Task: estimate the r2SCAN-D4/SMD//B3LYP-D4 result for aqueous-phase silicon–nitrogen bond hydrolysis assisted by H2SO4 in silicon nitride modeled as the Si(OH)3-N(SiH3)2 cluster (reactants plus 3 explicit H2O, preformed etchant complex conc. 1 M, associative mechanism) (remark: this method missed its lab check; the change with temperature is unreliable; ωB97M-V's Si-N barriers are far below those from measured etch rates).
Answer: base-10 logarithm of the per-bond Eyring rate in s⁻¹ at 80 °C and a pre-associated etchant concentration of 1 mol L⁻¹ 3.7 and base-10 logarithm of the per-bond Eyring rate in s⁻¹ at 160 °C and a pre-associated etchant concentration of 1 mol L⁻¹ 3.5

Task: estimate the r2SCAN-D4/SMD//B3LYP-D4 result for the aqueous cleavage of the Si-N bond of Si(NH2)F2-NH2 (a cluster model of silicon nitride) by HF2⁻ (3 further explicit waters, etchant at 1 mol/L, associative path) (remark: this method missed its lab check; the change with temperature is unreliable; ωB97M-V's Si-N barriers are far below those from measured etch rates).
Answer: log10 of the Eyring rate constant per bond (s⁻¹) at 80 °C and 1 M etchant 6.2

Q: What does r2SCAN-D4/SMD//B3LYP-D4 give for the aqueous cleavage of the Ge-Ge bond of Ge(GeH3)(OH)2-GeH3 (a cluster model of germanium) by OH⁻ (3 further explicit waters, etchant at 1 mol/L, associative path) (remark: this method missed its lab check; the change with temperature is unreliable; ωB97M-V's barriers for Ge and SiGe are far above those from measured etch rates)?
A: The log10 of the Eyring rate constant per bond (s⁻¹) at 80 °C and 1 M etchant is 2.8.

Q: What does DLPNO-CCSD(T)/CBS//B3LYP-D4 plus ωB97M-V/SMD solvation give for the aqueous cleavage of the B-N bond of B(OH)2-NHSiH3 (a cluster model of SiBN) by water (3 further explicit waters, in pure water, associative path) (remark: this method missed its lab check; the change with temperature is unreliable)?
A: The log10 k (Eyring, per bond, k in s⁻¹, 80 °C, pure water) is -2.9 and the log10 k (Eyring, per bond, k in s⁻¹, 160 °C, pure water) is -1.8.

Task: estimate the PBE0-D3(BJ)/SMD//B3LYP-D4 result for the aqueous cleavage of the Si-O bond of Si(CH2SiH3)(OH)2-OSiH3 (a cluster model of a low-k film or a silane's monolayer) by water (extra explicit H2O: 3, medium: pure water, mechanism: associative) (remark: this method missed its lab check; the change with temperature is unreliable).
Answer: log10 k (Eyring, per bond, k in s⁻¹, 80 °C, pure water) -3.0 and log10 k (Eyring, per bond, k in s⁻¹, 160 °C, pure water) -1.9

Q: What does ωB97M-V/C-PCM//B3LYP-D4 give for the aqueous cleavage of the Si-O bond of C8H24O4Si4 (SMILES C[Si]1(C)O[Si](C)(C)O[Si:1](C)(C)[O:2][Si](C)(C)O1, between its mapped atoms) by acid hydrolysis with H3O⁺ (with 3 extra explicit water molecules and 1 M etchant, via an associative route) (remark: this method missed its lab check; the change with temperature is unreliable; probably too high, as the hydronium must stay beside the bond)?
A: The log10 of the Eyring rate constant per bond (s⁻¹) at 80 °C and 1 M etchant is -3.6 and the log10 of the Eyring rate constant per bond (s⁻¹) at 160 °C and 1 M etchant is -2.5.

Q: What does ωB97M-V/C-PCM//B3LYP-D4 give for the aqueous cleavage of the Si-O bond of Si(OH)3-OSiH3 (a cluster model of SiO2) by two HF (3 further explicit waters, etchant at 1 mol/L, its parts already together, associative path) (remark: this method missed its lab check; the change with temperature is unreliable)?
A: The base-10 logarithm of the per-bond Eyring rate in s⁻¹ at 80 °C and a pre-associated etchant concentration of 1 mol L⁻¹ is 1.3.

Q: What does r2SCAN-D4/SMD//B3LYP-D4 give for the aqueous cleavage of the Si-O bond of Si(OSiH3)3-OH (a cluster model of SiO2) by H2F3⁻ (3 further explicit waters, etchant at 1 mol/L, associative path) (remark: this method missed its lab check; the change with temperature is unreliable)?
A: The log10 of the Eyring rate constant per bond (s⁻¹) at 80 °C and 1 M etchant is 4.2.

Q: What does ωB97M-V/C-PCM//B3LYP-D4 give for the aqueous cleavage of the Hf-O bond of HfF3-OSi(OH)3 (a cluster model of a silicate of Hf) by water (3 further explicit waters, in pure water, hydrolysis) (remark: this method missed its lab check; the change with temperature is unreliable; rough, as its top isn't a saddle; the metal has fewer neighbors than in many solids, so may react far more easily than its film; the metal may hold too few waters; ωB97M-V's barriers on metals are below measured ones; forms with a further bridge, which can be much lower, were left out)?
A: The log10 k (Eyring, per bond, k in s⁻¹, 80 °C, pure water) is -1.6 and the log10 k (Eyring, per bond, k in s⁻¹, 160 °C, pure water) is 1.2.

Q: What does PBE0-D3(BJ)/SMD//B3LYP-D4 give for the aqueous cleavage of the Ge-Si bond of Ge(SiH3)2(OH)-SiH3 (a cluster model of SiGe) by OH⁻ (3 further explicit waters, etchant at 1 mol/L, direct path with no adduct) (remark: this method missed its lab check; the change with temperature is unreliable; ωB97M-V's barriers for Ge and SiGe are far above those from measured etch rates)?
A: The log10 of the Eyring rate constant per bond (s⁻¹) at 80 °C and 1 M etchant is -2.3.

Q: What does ωB97M-V/C-PCM//B3LYP-D4 give for the aqueous cleavage of the P-O bond of PO(OH)2-OPO(OH)2 (a cluster model of phosphosilicate glass) by water (helped by H3PO4) (microsolvated by 3 additional H2O, c(etchant) = 1 mol/L, direct path without an adduct) (remark: this method missed its lab check; the change with temperature is unreliable)?
A: The log10 of the Eyring rate constant per bond (s⁻¹) at 80 °C and 1 M etchant is -5.1 and the log10 of the Eyring rate constant per bond (s⁻¹) at 160 °C and 1 M etchant is -1.8.

Q: What does r2SCAN-D4/SMD//B3LYP-D4 give for the aqueous cleavage of the As-O bond of As(OH)2-OAs(OH)2 (a cluster model of the native oxide of a III-V compound of As) by H2O2 (keeping its O-O bond) (microsolvated by 3 additional H2O, c(etchant) = 1 mol/L, direct path without an adduct) (remark: this method missed its lab check; the change with temperature is unreliable; a lower path may exist)?
A: The log10 of the Eyring rate constant per bond (s⁻¹) at 80 °C and 1 M etchant is 2.1.

Task: estimate the LC-ωPBE-D3(BJ)/SMD//B3LYP-D4 result for the aqueous-phase peracetic acid oxidation of the Ge-Sn bond in a Ge(OH)3-SnH3 cluster representing GeSn (stepwise oxidation mechanism, 3 additional explicit waters, etchant concentration 1 mol/L) (remark: this method missed its lab check; the change with temperature is unreliable; B3LYP-D4 and ωB97M-V disagree, so the saddle may be misplaced).
Answer: log10 of the Eyring rate constant per bond (s⁻¹) at 80 °C and 1 M etchant -8.4

Task: estimate the DLPNO-CCSD(T)/CBS//B3LYP-D4 plus ωB97M-V/SMD solvation result for the aqueous cleavage of the Si-Si bond of SiH2(OH)-SiH2BH3⁻ (a cluster model of boron-doped silicon) by water (direct pathway with no adduct intermediate, in pure water, 3 extra water molecules treated explicitly) (remark: this method missed its lab check; the change with temperature is unreliable).
Answer: log10 k (Eyring, per bond, k in s⁻¹, 80 °C, pure water) -16.1 and log10 k (Eyring, per bond, k in s⁻¹, 160 °C, pure water) -12.5

Task: estimate the r2SCAN-D4/SMD//B3LYP-D4 result for the aqueous cleavage of the Si-O bond of Si(OH)3-OH by NH2OH (by its O) (with 3 extra explicit water molecules and 1 M etchant, via an associative route) (remark: this method missed its lab check; the change with temperature is unreliable).
Answer: log10 of the Eyring rate constant per bond (s⁻¹) at 80 °C and 1 M etchant 1.7

Task: estimate the r2SCAN-D4/SMD//B3LYP-D4 result for the aqueous cleavage of the Si-N bond of Si(NHSiH3)3-NH2 (a cluster model of silicon nitride) by OH⁻ with N(CH3)4⁺ (3 further explicit waters, etchant at 1 mol/L, its parts already together, associative path) (remark: this method missed its lab check; the change with temperature is unreliable; ωB97M-V's Si-N barriers are far below those from measured etch rates).
Answer: base-10 logarithm of the per-bond Eyring rate in s⁻¹ at 80 °C and a pre-associated etchant concentration of 1 mol L⁻¹ 3.9

Task: estimate the r2SCAN-D4/SMD//B3LYP-D4 result for the breaking of the silicon-silicon bond in Si(SiH3)F2-SiH3 (a molecular model of silicon) by NH3 under aqueous conditions (with 3 extra explicit water molecules and 1 M etchant, via an associative route) (remark: this method missed its lab check; the change with temperature is unreliable).
Answer: log10 of the Eyring rate constant per bond (s⁻¹) at 80 °C and 1 M etchant -2.9

Task: estimate the PBE0-D3(BJ)/SMD//B3LYP-D4 result for the aqueous cleavage of the Si-Si bond of SiH2(SiH3)-SiH3 (a cluster model of silicon) by HF (no further explicit waters, etchant at 1 mol/L, direct path with no adduct) (remark: this method missed its lab check; the change with temperature is unreliable).
Answer: log10 of the Eyring rate constant per bond (s⁻¹) at 80 °C and 1 M etchant -15.9

Q: What does PBE0-D3(BJ)/SMD//B3LYP-D4 give for the aqueous cleavage of the Si-N bond of Si(CH2SiH3)(OH)2-NHSiH3 (a cluster model of SiCN) by OH⁻ (3 further explicit waters, etchant at 1 mol/L, associative path) (remark: this method missed its lab check; the change with temperature is unreliable; ωB97M-V's Si-N barriers are far below those from measured etch rates)?
A: The log10 of the Eyring rate constant per bond (s⁻¹) at 80 °C and 1 M etchant is 1.5.

Task: estimate the r2SCAN-D4/SMD//B3LYP-D4 result for Si-Si bond breaking in Si(OSiH3)(SiH3)2-SiH3 (cluster model of Si with a native oxide overlayer, etchant: OH⁻, solvent: water) (with 3 extra explicit water molecules and 1 M etchant, via an associative route) (remark: this method missed its lab check; the change with temperature is unreliable; rough, as its top isn't a saddle).
Answer: log10 of the Eyring rate constant per bond (s⁻¹) at 80 °C and 1 M etchant 5.9

Task: estimate the PBE0-D3(BJ)/SMD//B3LYP-D4 result for the aqueous oxidation of the Si-H bond of Si(OH)-H on an edge of a ten-atom cage cut from silicon and capped with H, as on a (100) face (a cluster model of silicon) by H2O2 (3 further explicit waters, etchant at 1 mol/L, multistep oxidation) (remark: this method missed its lab check; the change with temperature is unreliable).
Answer: log10 of the Eyring rate constant per bond (s⁻¹) at 80 °C and 1 M etchant -4.1

Q: What does DLPNO-CCSD(T)/CBS//B3LYP-D4 plus ωB97M-V/SMD solvation give for the aqueous cleavage of the Si-N bond of SiH(NH2)2-NHSiH3 (a cluster model of hydrogen-rich nitride or polysilazane) by HF2⁻ (3 further explicit waters, etchant at 1 mol/L, associative path) (remark: this method missed its lab check; the change with temperature is unreliable; probably overstates the barrier, as another protonated group would leave first; ωB97M-V's Si-N barriers are far below those from measured etch rates)?
A: The log10 of the Eyring rate constant per bond (s⁻¹) at 80 °C and 1 M etchant is 2.3.

Q: What does LC-ωPBE-D3(BJ)/SMD//B3LYP-D4 give for acidic In–Sb hydrolysis (cluster: In(OH)2(H2O)-SbH2, model for: InSb, etchant: aq. H3O⁺) (microsolvated by 3 additional H2O, c(etchant) = 1 mol/L, bond hydrolysis) (remark: this method missed its lab check; the change with temperature is unreliable; the metal has fewer neighbors than in many solids, so may react far more easily than its film; the metal may hold too few waters; ωB97M-V's barriers on metals are below measured ones)?
A: The log10 of the Eyring rate constant per bond (s⁻¹) at 80 °C and 1 M etchant is -2.6 and the log10 of the Eyring rate constant per bond (s⁻¹) at 160 °C and 1 M etchant is 0.0.

Task: estimate the PBE0-D3(BJ)/SMD//B3LYP-D4 result for the aqueous cleavage of the Si-O bond of Si(OH)2-O in the ring Si(OH)2O(SiH2O)2 (a cluster model of strained SiO2) by water (extra explicit H2O: 3, medium: pure water, mechanism: associative) (remark: this method missed its lab check; the change with temperature is unreliable).
Answer: log10 k (Eyring, per bond, k in s⁻¹, 80 °C, pure water) 0.0 and log10 k (Eyring, per bond, k in s⁻¹, 160 °C, pure water) 0.7

Task: estimate the ωB97M-V/C-PCM//B3LYP-D4 result for the H3PO4-aided aqueous reaction of water with the SiGe model cluster SiH2(GeH3)-GeH3 that breaks the Si–Ge bond (microsolvated by 3 additional H2O, c(etchant) = 1 mol/L, direct path without an adduct) (remark: this method missed its lab check; the change with temperature is unreliable; ωB97M-V's barriers for Ge and SiGe are far above those from measured etch rates).
Answer: log10 of the Eyring rate constant per bond (s⁻¹) at 80 °C and 1 M etchant -9.0 and log10 of the Eyring rate constant per bond (s⁻¹) at 160 °C and 1 M etchant -6.7

Task: estimate the LC-ωPBE-D3(BJ)/SMD//B3LYP-D4 result for aqueous Si-Ge scission with HF2⁻ as the etching species (SiH3-GeH3 cluster for SiGe) (with 3 extra explicit water molecules and 1 M etchant, via an associative route) (remark: this method missed its lab check; the change with temperature is unreliable; ωB97M-V's barriers for Ge and SiGe are far above those from measured etch rates).
Answer: log10 of the Eyring rate constant per bond (s⁻¹) at 80 °C and 1 M etchant -2.1

Q: What does LC-ωPBE-D3(BJ)/SMD//B3LYP-D4 give for bond-breaking attack by aqueous H2O2, whose O–O bond stays intact, on the Zr–O bond of the Zr-silicate model cluster Zr(OH)3–OSi(OH)3 (3 extra explicit H2O, [etchant] = 1 M, incoming ligand coordinates to the metal first) (remark: this method missed its lab check; the change with temperature is unreliable; the metal has fewer neighbors than in many solids, so may react far more easily than its film; the metal may hold too few waters; ωB97M-V's barriers on metals are below measured ones; forms with a further bridge, which can be much lower, were left out)?
A: The log10 of the Eyring rate constant per bond (s⁻¹) at 80 °C and 1 M etchant is 6.4.

Q: What does LC-ωPBE-D3(BJ)/SMD//B3LYP-D4 give for the aqueous cleavage of the Ge-H bond of GeH(GeH3)2-H (a cluster model of germanium) by water (helped by H3PO4) (microsolvated by 3 additional H2O, c(etchant) = 1 mol/L, direct path without an adduct) (remark: this method missed its lab check; the change with temperature is unreliable; ωB97M-V's barriers for Ge and SiGe are far above those from measured etch rates)?
A: The log10 of the Eyring rate constant per bond (s⁻¹) at 80 °C and 1 M etchant is -12.1 and the log10 of the Eyring rate constant per bond (s⁻¹) at 160 °C and 1 M etchant is -9.3.

Task: estimate the LC-ωPBE-D3(BJ)/SMD//B3LYP-D4 result for the aqueous cleavage of the Si-Si bond of SiH2(OH)-SiH2PH2 (a cluster model of phosphorus-doped silicon) by water (direct pathway with no adduct intermediate, in pure water, 3 extra water molecules treated explicitly) (remark: this method missed its lab check; the change with temperature is unreliable).
Answer: log10 k (Eyring, per bond, k in s⁻¹, 80 °C, pure water) -6.0 and log10 k (Eyring, per bond, k in s⁻¹, 160 °C, pure water) -4.0

Task: estimate the PBE0-D3(BJ)/SMD//B3LYP-D4 result for the aqueous cleavage of the Si-O bond of SiF-O at a corner of the cage Si4O6, whose other corners bear H (a cluster model of SiO2) by OH⁻ (with 3 extra explicit water molecules and 1 M etchant, via an associative route) (remark: this method missed its lab check; the change with temperature is unreliable).
Answer: log10 of the Eyring rate constant per bond (s⁻¹) at 80 °C and 1 M etchant 5.3

Q: What does LC-ωPBE-D3(BJ)/SMD//B3LYP-D4 give for the Si–N bond-breaking reaction between OH⁻ and a cluster mimicking silicon nitride (Si(OH)3-NHSi(OH)3) under aqueous conditions (with 3 extra explicit water molecules and 1 M etchant, via an associative route) (remark: this method missed its lab check; the change with temperature is unreliable; ωB97M-V's Si-N barriers are far below those from measured etch rates)?
A: The log10 of the Eyring rate constant per bond (s⁻¹) at 80 °C and 1 M etchant is 5.5.

Q: What does r2SCAN-D4/SMD//B3LYP-D4 give for aqueous-phase Si–N bond breaking by HF in silicon nitride modeled by the Si(NHSiH3)(NH2)2-NH2 cluster (with 3 extra explicit water molecules and 1 M etchant, via an associative route) (remark: this method missed its lab check; the change with temperature is unreliable; ωB97M-V's Si-N barriers are far below those from measured etch rates)?
A: The log10 of the Eyring rate constant per bond (s⁻¹) at 80 °C and 1 M etchant is 10.2.